Simulation summary

Q: What does r²SCAN+rVV10 give for a freestanding (010)-oriented ZrO₂ thin film 6 cation layers thick, cut from the ferroelectric orthorhombic Pca2_1 phase (polar axis [001], H₂O-covered surfaces (1 H₂O/27 Å² each)) (remark: not checked against measurements)?
A: The surface relaxation of the metal-layer spacing d_1,2 compared with the bulk crystal (first layer outermost, mean of both surfaces) is -1.7 %, the surface relaxation of the metal-layer spacing d_2,3 compared with the bulk crystal (first layer outermost, mean of both surfaces) is 0.2 % and the surface relaxation of the metal-layer spacing d_3,4 compared with the bulk crystal (first layer outermost, mean of both surfaces) is -0.7 %.